Computed values

With PBE, we obtain for KZnP (P63/mmc) (+2% biaxial strain in the (0001) plane, other dimensions held) an average nearest-neighbor distance of 2.779 angstrom, a shortest K–neighbor distance in the first coordination shell of 3.514 angstrom and a longest K bond length in the first coordination shell of 3.514 angstrom. With PBE, we obtain for gamma-KNO3 (uniaxial [1-100] strain of +3%, laterally clamped) an average nearest-neighbor distance of 1.588 angstrom, a shortest N–neighbor distance in the first coordination shell of 1.270 angstrom and a longest N bond length in the first coordination shell of 1.272 angstrom.